First-principles data

Formula, Symmetry, Case, Method, Remark, Result
Ca5Si2N6, #15, n-type conduction, r²SCAN + SOC, -, maximum PF/τ at 300 K with a Seebeck coefficient of at least 100 μV/K in magnitude 3.3 ×10¹⁰ W/(m K² s)
Sr2Sn, #62, -, r²SCAN, -, average energy of the polar longitudinal-optic modes 15 meV
In2SnO5, #63, p-type transport, HSE06 + SOC, -, Seebeck coefficient S at T = 300 K and doping concentration 1e+18 cm⁻³ 685 uV/K; Seebeck coefficient S at T = 300 K and doping concentration 1e+19 cm⁻³ 487 uV/K; Seebeck coefficient S at T = 300 K and doping concentration 1e+20 cm⁻³ 291 uV/K; Seebeck coefficient S at T = 300 K and doping concentration 1e+21 cm⁻³ 112 uV/K
SrLaS2F, #129, -, r²SCAN, without LO-TO splitting, highest phonon wavenumber at q = 0 (without LO–TO splitting) 375 cm⁻¹
SrAg2GeS4, #23, n-type conduction, r²SCAN + SOC, "The undoped crystal's own electrons and holes change the coefficient by 10 μV/K or more up to 10¹⁸ per cm³ at 900 K, and the second set's often at heavier doping and lower temperature too. Those values hang on the gap, and on giving electrons and holes the same relaxation time. r2SCAN usually makes a gap too narrow. HSE06 gives these bands a gap of 1.41 eV", highest power factor normalised by the relaxation time at 300 K 3.5 ×10¹⁰ W/(m K² s); highest power factor normalised by the relaxation time at 600 K 17 ×10¹⁰ W/(m K² s); highest power factor normalised by the relaxation time at 900 K 29 ×10¹⁰ W/(m K² s)
SmPS4, #142, at a temperature of 300 K, r²SCAN, -, heat-carrier mean free path (median) 74 nm; median group velocity of heat-carrying phonons 2.4 km/s; median phonon lifetime (heat-carrying modes) 26 ps
rhombohedral perovskite CsGeI3, -, -, r²SCAN and r²SCAN+rVV10, signs depend on the cell's orientation, Pockels coefficient r51 -44.7 pm/V; Pockels coefficient r22 28.4 pm/V; Pockels coefficient r13 -24.0 pm/V; Pockels coefficient r33 -23.0 pm/V
Ba3Sb2S7, #15, at a temperature of 600 K, r²SCAN+rVV10, -, "lattice thermal conductivity along the a axis 0.63 W m⁻¹ K⁻¹; κph ∥ b 0.63 W m⁻¹ K⁻¹; κL,c 0.65 W m⁻¹ K⁻¹"